Task: estimate the r2SCAN+rVV10 result for the reaction Hf(NMe2)4 → C8H23HfN4* + H* (by C-H scission; Hf(NMe2)4 = tetrakis(dimethylamido)hafnium) at a full inhibitor layer of (diethylamino)trimethylsilane (bound by SiMe3(NEt2) → SiC7H18N* + ½ H2; 2.0 per nm²), less one molecule per cell, on bare W(110) (1.48 nm² cell) (remark: not checked against measurements).
Answer: reaction energy from the separated reactants to the adsorbed products -2.84 eV

Task: estimate the r2SCAN+rVV10 result for the reaction [C6H17N2Si]* + RuCp2 → C5H5* + [C6H17N2Si]Ru(C5H5)* (RuCp2 = bis(cyclopentadienyl)ruthenium) at a full inhibitor layer of bis(dimethylamino)dimethylsilane (bound by SiMe2(NMe2)2 → SiC6H17N2* + ½ H2; 1.9 per nm²) on clean Ru(0001) (lateral cell area: 1.57 nm²) (remark: not checked against measurements).
Answer: reaction energy from the separated reactants to the adsorbed products 0.72 eV

Task: estimate the r2SCAN+rVV10 result for the reaction SiMe3* → SiMe2* + Me* (further dissociation; following SiMe3(NMe2) → SiMe3* + NMe2*; the grafted Si is bonded to one Ir of the surface) on clean Ir(111) (1.02 nm² slab cell) (remark: not checked against measurements).
Answer: E_rxn -0.09 eV and ΔEr (product at best site found) -0.45 eV

Task: estimate the RPBE//rev-vdW-DF2 result for the reaction Ti(CH3)Br3* + H* → TiBr3* + CH4* on Al-terminated γ-TiAl(110) (remark: this method puts whole depositions too far uphill; may include the slab's own magnetism).
Answer: reaction energy with each species adsorbed separately -0.30 eV

Q: What does rev-vdW-DF2//r2SCAN+rVV10 give for the reaction O-ZrCl3* + H2O → O-ZrCl2(OH)* + HCl (co-reactant's ligand exchange; following O-H* + ZrCl4 → O-ZrCl3* + HCl; the grafted Zr is bonded to one O and one OH of the surface) on amorphous InGaZnO4 with 6.9 OH per nm² (1.16 nm² cell) (remark: not checked against measurements; one patch of a glass that a learned potential made; other bonds change too; the reference surface relaxed to a lower form)?
A: The E(separated products) − E(separated reactants) is 0.39 eV, the energy of the adsorbed products relative to the separated reactants, before desorption is 0.04 eV and the desorption energy of the gaseous product is 0.35 eV.

Q: What does rev-vdW-DF2 give for Al(C2H5)* + H* -> Al* + C2H6* on NiAl(110) (Al/Ni termination) (remark: this method puts whole depositions too far uphill)?
A: The reaction energy with each species adsorbed separately is 0.58 eV.

Task: estimate the rev-vdW-DF2//r2SCAN+rVV10 result for the reaction pyridine → C5H4N* + H* (by C-H scission, on the surface's metal atoms) on bare TiN(100) surface (lateral cell area: 1.16 nm²) (remark: not checked against measurements; its electronic state is in doubt).
Answer: reaction energy from the separated reactants to the adsorbed products -0.35 eV

Task: estimate the RPBE//rev-vdW-DF2 result for the loss of one O atom from adsorbed MoO(CH3)Cl to the Mo(110) surface, leaving Mo(CH3)Cl* and O* (remark: this method puts whole depositions too far uphill).
Answer: reaction energy with each species adsorbed separately -0.94 eV

Q: What does optB88-vdW//rev-vdW-DF2 give for the reaction Ni(CH2CHCH2)(Cp)* → Ni(Cp)* + CH2CHCH2* on Ni-terminated δ-Ni2Si(100) (axes b < a < c) (remark: this method puts whole depositions too far uphill)?
A: The reaction energy with each species adsorbed separately is -0.49 eV.

Task: estimate the RPBE//rev-vdW-DF2 result for dissociation of adsorbed CHC into C2* and H* on Si-terminated CoSi2(111) (remark: not checked against measurements).
Answer: reaction energy with each species adsorbed separately 0.51 eV

Q: What does rev-vdW-DF2 give for the step from cyclo[CCH2CH2CHCHCH2CH2CH]* and O* (initial state) to cyclo[CCH2CH2CHCHCHCH2CH]* and OH* (final state) on the Rh(211) facet (remark: not checked against measurements)?
A: The reaction energy with each species adsorbed separately is -0.42 eV.

Task: estimate the optB88-vdW//r2SCAN+rVV10 result for the reaction MoCl5 → MoCl4* + Cl* at a full inhibitor layer of 3-hexyne (bound by hexyne → C6H9* + ½ H2; 2.7 per nm²), less one molecule per cell, on clean Cu(111) (lateral cell area: 1.48 nm²) (remark: not checked against measurements; the inhibitors move aside, over an unknown barrier).
Answer: reaction energy from the separated reactants to the adsorbed products -2.61 eV

Q: What does rev-vdW-DF2 give for H loss from CNH* to give CN* and H* on the Si-terminated (10-11) facet of hexagonal-phase MoSi2 (remark: not checked against measurements; the surface itself rearranges)?
A: The reaction energy with each species adsorbed separately is -0.02 eV.

Task: estimate the r2SCAN+rVV10 result for the reaction AsCl3(g) → AsCl2* + Cl* (dissociative adsorption; the two halves go to opposite ends of two neighbouring dimers) at whichever two nearby dimer atoms give the lowest path (bare Si and bare Si) on clean Si(001)-2×1 (2.36 nm² cell) (remark: not checked against measurements).
Answer: energy of the product at the best site found, relative to the separated reactants -3.28 eV

Q: What does RPBE//rev-vdW-DF2 give for Ir(CH3C(O)CHC(CH2)O)(CO)2(ad) → Ir(CO)2(ad) + CH3C(O)CHC(CH2)O(ad) on IrAl(110) (Al/Ir termination) (remark: this method puts whole depositions too far uphill)?
A: The reaction energy with each species adsorbed separately is -0.63 eV.

Task: estimate the optB88-vdW//rev-vdW-DF2 result for dissociation of adsorbed WOF3 into WF3* and O* on Si-terminated t-WSi2(112) (tetragonal) (remark: this method puts whole depositions too far uphill; the surface itself rearranges).
Answer: reaction energy with each species adsorbed separately 0.70 eV

Task: estimate the optB88-vdW//r2SCAN+rVV10 result for the reaction Hf(NMe2)4 → Hf(NMe2)3* + NMe2* (Hf(NMe2)4 = tetrakis(dimethylamido)hafnium) at a full inhibitor layer of ethanol (bound by EtOH → C2H5O* + ½ H2; 5.4 per nm²), less one molecule per cell, on clean Co(0001) (lateral cell area: 1.47 nm²) (remark: not checked against measurements; the reference layer relaxed to a lower form).
Answer: reaction energy from the separated reactants to the adsorbed products 1.12 eV

Task: estimate the RPBE//rev-vdW-DF2 result for cleavage of Ir(CH2CHCH2)3* into Ir(CH2CHCH2)2* and CH2CHCH2* on IrSi(011) terminated by Si (axis convention b < a < c) (remark: this method puts whole depositions too far uphill).
Answer: reaction energy with each species adsorbed separately -1.35 eV

Task: estimate the r2SCAN+rVV10//rev-vdW-DF2 result for dissociation of adsorbed SiHCl into SiCl* and H* on Si-terminated Mo3Si(110) (remark: not checked against measurements).
Answer: reaction energy with each species adsorbed separately 0.20 eV

Q: What does rev-vdW-DF2 give for CNH2* dissociation to NH2* + C* on β-Mo2N(001) (Mo/N termination) (remark: not checked against measurements)?
A: The reaction energy with each species adsorbed separately is -0.89 eV.

Q: What does RPBE//rev-vdW-DF2 give for the reaction SiH2N(CH3)2* → N(CH3)2* + SiH2* on Si/Ti-terminated C54-TiSi2(131) (axes a < b < c) (remark: not checked against measurements)?
A: The reaction energy with each species adsorbed separately is -0.10 eV.

Task: estimate the rev-vdW-DF2 result for the reaction HCN* → CN* + H* on Al-terminated RuAl(100) (remark: not checked against measurements).
Answer: reaction energy with each species adsorbed separately 0.18 eV

Q: What does HSE06-D3(BJ)//r2SCAN+rVV10 give for the reaction [C5H7O2]* + Ru(tmm)(CO)3 → [C5H7O2]Ru(tmm)(CO)2* + CO (Ru(tmm)(CO)3 = tricarbonyl(trimethylenemethane)ruthenium) at a full inhibitor layer of acetylacetone (enol) (bound by Hacac + OH* → C5H7O2* + H2O; 3.6 per nm²) on a-Al2O3 with an OH site density of 7.2 sites/nm² (lateral cell area: 1.11 nm²) (remark: not checked against measurements; one patch of a glass that a learned potential made; the slab has a lower form)?
A: The reaction energy from the separated reactants to the adsorbed products is 1.06 eV and the E(separated products) − E(separated reactants) is 1.09 eV.

Task: estimate the optB88-vdW//rev-vdW-DF2 result for the reaction Al(CH3CH(CH2)CH3)2(EtCp)* → Al(CH3CH(CH2)CH3)(EtCp)* + CH3CH(CH2)CH3* on Al/Co-terminated CoAl(110) (remark: this method puts whole depositions too far uphill; the program warned about an electronic state).
Answer: reaction energy with each species adsorbed separately -0.45 eV

Q: What does r2SCAN+rVV10 give for the reaction Si-O + NH3 → Si-NH2 + H-O of one molecule with one Si-O bond in amorphous SiO2 of ordinary density, built by bond switching (at one 1.61 Å bond picked as typical, with the attacked Si bonded to 4 O, and the leaving O to 2 Si at an angle of 146° to the bond) (remark: this method missed its lab check on reaction energies; the glass is a bond-switching model; other bonds change too)?
A: The reaction energy relative to the gas-phase molecule and the pristine glass (negative = exothermic) is 0.95 eV.

Q: What does r2SCAN+rVV10//rev-vdW-DF2 give for the reaction Al(C2H5)(Cp)* → Al(Cp)* + C2H5* on Al/Rh-terminated RhAl(110) (remark: this method puts whole depositions too far uphill)?
A: The reaction energy with each species adsorbed separately is 0.34 eV.

Q: What does RPBE//rev-vdW-DF2 give for dissociation of adsorbed SiClI2 into SiClI* and I* on Si-terminated TaSi2(10-12) (remark: not checked against measurements; the surface itself rearranges)?
A: The reaction energy with each species adsorbed separately is -0.18 eV.